When CaYLi₂Sn₂ (No. 164) is calculated with PET-MAD-S 1.6 (machine-learned potential), the formation energy is -0.69 eV per atom. When Co₅Ni₄ (No. 139) is calculated with r²SCAN, the magnetic moment is 1.29 μB per atom. When Zr₃CP (No. 63) is calculated with r²SCAN, the formation energy is -1.21 eV per atom. When MnFe8Pt2Pd (Amm2) (+4.5% shear strain between [001] and [010]) is calculated with HSE06 (remark: not the ground state), the magnetic moment is 2.49 μB per atom. When ordered Ba₀.₅Sr₀.₅ZnSi (No. 187) is calculated with r²SCAN, the density of states within about 0.4 eV of the Fermi level is 0.351 states/eV per atom. We ran PET-MAD-S 1.6 (machine-learned potential) on BaPt₂As (No. 122) (remark: doubtful) and found that its volume is 28.0 Å³ per atom. When TiPtS2Se2 (Pm) is calculated with rev-vdW-DF2, the lattice constant a is 8.083 Å, the lattice constant b is 3.558 Å, the lattice constant c is 8.603 Å, the density is 6.248 g/cm³, the mean distance to the nearest neighbour is 2.429 Å and the β of the conventional cell is 92.74 °. We ran MACE-MPA-0 (machine-learned potential) on V₈Au (No. 139) (+2% [001] uniaxial strain) and found that its energy relative to the unstrained cell is 2.805 meV/atom and its uniaxial stress, positive in tension is 3.265 GPa. We ran HSE06 on Ru2BC3 (Fmm2) and found that its elastic Debye temperature is 715.7 K. When Pt₂ZnGe₂ (No. 164) (external pressure of 6 GPa) is calculated with r²SCAN, the calculated band gap is 0.00 eV. We ran PBEsol on MgK2SnS4 (P-42m) and found that its volume is 29.5 Å³ per atom. We ran r²SCAN+D3(BJ) on Ta₂SnS₆ (No. 1) (Cm site ordering) (remark: doubtful) and found that its volume is 21.9 Å³ per atom.